Calculated properties

Task: estimate the r2SCAN+rVV10 result for Cmcm TiSi2(010) on I-42d SiO2(110).
Answer: shortest interatomic distance across the interface 1.90 Å and interface dipole -2.39 eV

Task: estimate the r2SCAN+rVV10 result for cubic BaO(100) on a monoclinic PbTi3O7(001) substrate.
Answer: work of separation 1.82 J/m2, shortest interatomic distance across the interface 1.78 Å and interface dipole -2.86 eV

Q: What does r2SCAN+rVV10 with HSE06 band edges give for cubic RbF(100)/orthorhombic Bi2GeO5(110), coincidence cell 2?
A: The valence band offset of RbF with respect to Bi2GeO5 is -1.78 eV and the conduction band offset of RbF with respect to Bi2GeO5 is 2.43 eV.

Task: estimate the r2SCAN+rVV10 with HSE06 band edges result for t-ZrO2(001)/hexagonal LaSeF(10-10).
Answer: valence band offset of ZrO2 with respect to LaSeF -2.41 eV and conduction band offset of ZrO2 with respect to LaSeF 0.836 eV